DFT results

When C4H16N10O6S (P-1) is calculated with r2SCAN+rVV10, the Bader partial charge averaged over C sites is 1.73 e, the Bader partial charge averaged over H sites is 0.55 e, the Bader partial charge averaged over O sites is -1.37 e, the Bader partial charge averaged over N sites is -1.16 e and the Bader partial charge averaged over S sites is 4.07 e. We ran r²SCAN on La2NiRhGe4 (Amm2) and found that its reflectivity (450 nm) is 41 %, its reflectivity (550 nm) is 45 %, its reflectivity (633 nm) is 48 % and its reflectivity (650 nm) is 49 %.